Computed values

Crystal & System & Theory & Result & experiment \\
\hline
chalcopyrite AGS & - & HSE06 & calculated bandgap energy 2.29 eV & band gap = 2.55 eV (chalcopyrite) \\
stannite-type Cu2HgSnTe4 & (001) facet & RPBE & ΔE_H (RPBE) 1.12 eV; RPBE adsorption energy of CO -0.40 eV; ΔE_H* − ΔE_CO* from RPBE 1.52 eV & - \\